First-principles data

| Compound | Symmetry | System | Theory | Remark | Energy relative to the ferromagnetically initialized state [meV per Co atom] |
|---|---|---|---|---|---|
| hexagonal cesium cobalt trichloride | P6₃/mmc | non-spin-polarized | AM05 | doubtful: it includes the strain energy of another functional's geometry | 519.5 |
| trigonal TaNb₃Co₈ | P3m1 | opposite spins on successive (112̄0) layers | vdW-DF | doubtful: it includes the strain energy of another functional's geometry | 1.04 |
| CoAl | R-3m | spins alternating (11-20) planes | DFT (PBE) | doubtful: it includes the strain energy of another functional's geometry | 23.68 |
| cubic WCo₂Al | Fm3̄m | non-spin-polarized | DFT (PBE) | - | 72.89 |
| rhombohedral cobalt(II) carbonate | R3̄c | non-spin-polarized | TPSS | doubtful: it includes the strain energy of another functional's geometry | 868.1 |
| tetragonal Co₂ZnSn | P4/mmm | opposite spins on successive (110) layers | DFT-LDA | doubtful: it includes the strain energy of another functional's geometry | -1.59 |
| orthorhombic Co₃Pd | Imm2 | non-spin-polarized | LAK | doubtful: it includes the strain energy of another functional's geometry | 1070 |
| orthorhombic CdCoO₂ | Pmc2₁ | opposite spins on successive (100) layers | DFT (PBE) | doubtful: it includes the strain energy of another functional's geometry | -65.30 |
| hexagonal AuCo₂Sn | P6̄m2 | non-spin-polarized | DFT (PBEsol) | - | 113.7 |
| TaNbCo4 | F-43m | spins alternating (001) planes | DFT-LDA | doubtful: it includes the strain energy of another functional's geometry | 0.57 |
| monoclinic LiCoF₄ | P2₁/c | non-spin-polarized | DFT (PBEsol) | doubtful: it includes the strain energy of another functional's geometry | -136.5 |
| hexagonal Lu₂CoIn₃ | P6₃/mmc | non-spin-polarized | DFT (PBE) | doubtful: it includes the strain energy of another functional's geometry | 0.40 |
| tetragonal Ba₂CoS₂Br₂ | I4/mmm | non-spin-polarized | WC | doubtful: it includes the strain energy of another functional's geometry | 199.7 |
| fct CoPt | - | non-spin-polarized | DFT (PBEsol) | doubtful: it includes the strain energy of another functional's geometry | 326.1 |
| hexagonal Co₇Si₄ | P6̄m2 | opposite spins on successive (112̄0) layers | DFT-LDA | doubtful: it includes the strain energy of another functional's geometry | -0.68 |
| cubic tetracobalt nitride | Pm3̄m | non-spin-polarized | DFT (PBEsol) | doubtful | 236.6 |
| shandite Co₃Sn₂S₂ | - | opposite spins on successive (0001) layers | DFT (PBE) | doubtful: it includes the strain energy of another functional's geometry | 15.57 |
| melilite-type Ca₂CoSi₂O₇ | - | opposite spins on successive (100) layers | DFT-LDA | doubtful: it includes the strain energy of another functional's geometry | -19.20 |
| orthorhombic lanthanum cobalt oxide | Imma | non-spin-polarized | DFT (PBEsol) | doubtful: it includes the strain energy of another functional's geometry | 4.68 |
| orthorhombic CdCoF₄ | Cmmm | non-spin-polarized | DFT (PBEsol) | doubtful | 880.5 |
| LuYCo4 | F-43m | no spin | DFT (PBEsol) | doubtful: it includes the strain energy of another functional's geometry | 18.21 |
| Co3Pt3Al2 | Fmmm | spins alternating (001) planes | DFT-LDA | doubtful: it includes the strain energy of another functional's geometry | 13.38 |
| cubic cobalt | Fm3̄m | opposite spins on successive (001) layers | WC | doubtful: it includes the strain energy of another functional's geometry | 178.4 |
| CoAg | P-6m2 | no spin | DFT (PBE) | - | 396.2 |
| Co2Si | Pnma | no spin | WC | doubtful: it includes the strain energy of another functional's geometry | 2.49 |
| monoclinic LaYCo₄P₄ | C2/m | non-spin-polarized | LDA (VWN) | doubtful: it includes the strain energy of another functional's geometry | 23.40 |
| orthorhombic Cd₃CoSe₂S₂ | Amm2 | non-spin-polarized | RPBE | - | 868.5 |
| hexagonal Pd₃Co₃GeSi₂ | P6̄ | non-spin-polarized | DFT (PBE) | - | 22.20 |
| Co3ZnN | Pm-3m | spins alternating (111) planes | RPBE | doubtful: it includes the strain energy of another functional's geometry | 49.52 |
| H4CoO2BrCl | Cm | no spin | DFT (PBE) | doubtful | 785.9 |
| pyrite cobalt disulfide | - | non-spin-polarized | DFT (PBE) | doubtful: it includes the strain energy of another functional's geometry | 32.10 |